First-principles data

Task: estimate the r²SCAN result for MnFe3Te4 [P-43m] (remark: not the ground state; doubtful).
Answer: average volume per atom 26.3 Å³ per atom